First-principles data

GaAs0.8125P0.1875/GaAs on GaAs(001) by HSE06 with spin–orbit coupling → electron barrier from the first layer into the second -0.0993 eV, hole barrier from the first layer into the second -0.0558 eV, computed first layer's gap 1.46 eV, computed second layer's gap 1.30 eV
cubic iron(100) on a cubic cadmium sulfide (100) substrate, coincidence cell 2 by r2SCAN+rVV10 → shortest distance across 2.33 Å, interface dipole -2.26 eV
cubic vanadium dihydride (111)/cubic Sr3BiN(110) by r2SCAN+rVV10 with HSE06 band edges (remark: this method failed a lab check: a barrier's change between two metals on one substrate) → electron barrier 0.938 eV
cubic platinum(111) on a hexagonal Hf3Al3C5(0001) substrate by r2SCAN+rVV10 → work of separation 4.72 J/m², shortest distance across 2.36 Å, contact potential 2.49 eV
tetragonal diplatinum silicide (100)/hexagonal copper aluminum oxide (10-10) by r2SCAN+rVV10 with HSE06 band edges (remark: this method failed a lab check: a barrier's change between two metals on one substrate) → electron barrier 1.91 eV, hole barrier 1.59 eV
tetragonal FeNi(101) on a cubic magnesium stannide (111) substrate by r2SCAN+rVV10 → shortest distance across 2.41 Å, interface dipole 1.95 eV
cubic ScPt(110)/titanium dioxide (110) (P4_2/mnm) by r2SCAN+rVV10 with HSE06 band edges (remark: this method failed a lab check: a barrier's change between two metals on one substrate) → electron barrier 0.397 eV, hole barrier 2.98 eV
cubic dysprosium dihydride (111) on a cubic potassium telluride (111) substrate by r2SCAN+rVV10 → shortest distance across 2.62 Å, interface dipole 1.53 eV